At the HSE06 level, NaTaB₂O₆ (P2₁) shows a heat of formation of -2.63 eV/atom.